Crystal; Space group; System; Theory; Remark; Result; lab value
Sr2Mn2BiSbH2(103) surface; #99; -; r2SCAN meta-GGA; may be polar; surface energy per unit area 0.71 J m⁻²; -
Cs2KSb; #194; temperature: 300, bands: hse06, carriers: holes, doping: 19; AMSET without the carriers' screening of phonons (r2SCAN's bands fitted to HSE06's, with spin-orbit coupling); -; "μ_h (AMSET, 300 K) 2 cm2/V·s; AMSET hole mobility along the second-best axis at room temperature 2 cm2/V·s; fraction of hole scattering due to polar phonons in the pure crystal at room temperature 95 %; intrinsic hole–polar-phonon scattering rate at room temperature 306.8 per ps; μ_h (p = 10¹⁹ cm⁻³, 300 K, AMSET) 2 cm2/V·s; hole conductivity σ_p from AMSET (10¹⁹ holes/cm³, 300 K) 3 S/cm"; -
ScHfIrPtSb2; #160; -; r2SCAN+rVV10; -; bulk elastic modulus 149 GPa; -
Gd2CdO4; #227; -; HSE06 hybrid DFT; -; calculated band gap 3.77 eV; -
lutetium scandate (LuScO3); #148; (11-20) facet; r2SCAN+rVV10; -; surface energy per unit area 1.69 J m⁻²; -
Li2VO2Cl; C2/m; temperature: 300; r2SCAN+U; without scattering by spins; "largest eigenvalue of κ_lat (r2SCAN+U, phonon BTE, T = 300 K) 5.09 W/(m K); average κ_L at room temperature without isotope scattering (r2SCAN+U, phonon BTE) 4.36 W/(m K); lattice thermal conductivity along the a axis at room temperature from the Boltzmann transport equation with r2SCAN+U 4.89 W/(m K); b-axis κ_L at room temperature from the phonon BTE with r2SCAN+U 5.09 W/(m K); r²SCAN+U Boltzmann transport lattice thermal conductivity κ_lat along [001] at room temperature 3.01 W/(m K)"; -
ordered Cs0.75K0.25Se; #71; -; HSE06 hybrid DFT; -; calculated band gap 1.73 eV; -
Na4Pd2O; #129; spin-orbit: if heavy; r2SCAN meta-GGA; -; "ρ_ph(300 K) along the best-conducting direction (r2SCAN, SOC-corrected where applicable) 6.21 μΩ·cm; ratio of worst-direction to best-direction resistivity in r2SCAN, after any SOC correction 54.33; phonon-limited resistivity at 77 K from the Ziman formula (r2SCAN, including any spin-orbit correction) 1.84 μΩ·cm; r2SCAN phonon-limited temperature coefficient of resistivity α at room temperature with any correction for spin-orbit coupling 0.349 % per K; Drude scattering time τ at room temperature 24.0 fs; unscreened plasma frequency ω_p from the r²SCAN functional 4.69 eV"; -
Ag; Pnnm; -; DFT (PBEsol); -; "ρ_calc 10.66 g/cm3; formation energy with respect to competing phases 26 meV per atom; D(E_F) 0.27 per eV per atom"; Ag (Fm-3m): density 10.5 g/cm³ (pure)
LaGaTeO6; #149; temperature: 300; r2SCAN meta-GGA; -; "phonon thermal conductivity κ_ph in the direction where it is highest, from the Boltzmann equation with r2SCAN at room temperature 7.55 W/(m K); mean κ_lat at room temperature with no phonon–isotope scattering (r2SCAN phonon BTE) 7.22 W/(m K); four-phonon scattering rate of heat-carrying phonons normalized to their total rate at room temperature (Boltzmann equation, r2SCAN functional) 3.9 %; thermal-conductivity-weighted median phonon mean free path at room temperature from r2SCAN BTE calculations 28.9 nm; phononic thermal conductivity κ_ph parallel to the crystallographic a axis at room temperature from the BTE at the r2SCAN level 7.55 W/(m K); κ_ph(300 K) parallel to b from the Peierls–Boltzmann equation at the r²SCAN level 7.55 W/(m K)"; -
Tl4PbBi3; #140; -; r2SCAN meta-GGA; -; net magnetic moment μ 0.00 μB per atom; -
LiInP; P63/mmc; bands: r2scan, direction: fastest, kelvin: 300, field: 100, length: 50; Monte Carlo on r2SCAN's valleys; with couplings borrowed from higher states; "peak drift velocity v_p of electrons 0.93 10⁷ cm/s; electric field to reach 90% of the maximum electron drift velocity 32 kV/cm; electron drift velocity reduction from E_peak to 2E_peak 10 %; drift velocity of electrons in an electric field of 100 kV/cm 0.86 10⁷ cm/s; average electron energy at 100 kV/cm 0.132 eV; mean electron velocity over the first 50 nm of travel (E = 100 kV/cm) 0.95 10⁷ cm/s"; -
Na4(CN)2(CN2); I-42d; -; HSE06 hybrid DFT; -; calculated E_g^dir 4.93 eV; -
4H-germanium(11-23) surface; -; -; r2SCAN meta-GGA; -; surface energy per unit area 1.18 J m⁻²; Ge (Fd-3m): surface energy 1.06 J/m² ({111} implied)
ordered WTe0.5S1.5; #6; -; r2SCAN+rVV10; -; heat of formation -0.68 eV per atom; -
tetragonal SrCuO2; -; -; r2SCAN+U; -; bulk elastic modulus 123 GPa; -
AuAlTe2; #122; -; HSE06+D3; -; "calculated E_g^dir 1.40 eV; calculated E_g^SOC 1.22 eV; ρ_calc 6.97 g/cm3; formation energy with respect to competing phases 25 meV per atom"; -
Ag2CuSbS4; I-42m; -; HSE06 hybrid DFT; -; "calculated E_g^dir 0.96 eV; calculated E_g^SOC 0.94 eV; ρ_calc 4.82 g/cm3; formation energy with respect to competing phases 25 meV per atom"; -
ZnSn2Br6; #8; -; r2SCAN meta-GGA; -; calculated E_g^dir 2.84 eV; -
Ba4NiO5; Immm; -; r2SCAN+U; -; calculated band gap 1.20 eV; -
CdZnInOF5; #65; -; r2SCAN meta-GGA; -; r2SCAN high-frequency relative permittivity 2.76; -
NaNiGa2; #63; -; r2SCAN+rVV10; -; redness minus yellowness (a* − b*) -9.0; -
Mg3B7; #175; -; r2SCAN meta-GGA; -; "ρ_calc 2.50 g/cm3; E_coh 4.89 eV per atom; D(E_F) 0.253 per eV per atom"; -
AgMg2GaS4; #121; -; r2SCAN meta-GGA; -; "ρ_calc 3.33 g/cm3; formation energy with respect to competing phases 12 meV per atom; E_coh 3.76 eV per atom"; -